In_4 on bare Si(100)-p(2×2) with tilted (buckled) dimers, lowest-energy geometry found, no chemical reaction with the support / HSE06+D3(BJ)//r²SCAN+rVV10 (remark: the same calculation in r2SCAN+rVV10 missed its lab check; the flat form isn't level) / energy gain per atom on clustering of isolated adatoms (positive if clustering is favorable): 0.32 eV / per-atom atomization energy of the supported cluster, to free atoms and the bare surface: 3.00 eV / splitting energy into 2-atom + 2-atom adsorbed clusters: -0.29 eV
a 3-atom Ta cluster on bare rutile TiO2(110), lowest form found, unreacted with the surface / r²SCAN+rVV10 (remark: this method missed its lab check; rests on an intact structure that is metastable against reacting with the surface; depends on the slab's thickness) / energy gain per atom on clustering of isolated adatoms (positive if clustering is favorable): 0.74 eV / ΔE for detaching one adatom to infinite separation on the surface: 0.47 eV / E_f/atom, referenced to the bulk metal: 2.06 eV / per-atom atomization energy of the supported cluster, to free atoms and the bare surface: 6.24 eV
Bi_3/m-HfO2(-111) with 2.3 terminal OH/nm² and 2.3 bridging OH/nm², lowest-energy geometry found, no chemical reaction with the support / DFT (PBEsol) (remark: the same calculation in r2SCAN+rVV10 missed its lab check) / energy gain per atom on clustering of isolated adatoms (positive if clustering is favorable): 1.42 eV / ΔE for detaching one adatom to infinite separation on the surface: 1.86 eV / per-atom atomization energy of the supported cluster, to free atoms and the bare surface: 2.14 eV